Q: What does r2SCAN give for the (110) surface plane of OsNb2B2 (P4/mnc, no. 128)?
A: The surface energy is 3.14 J/m².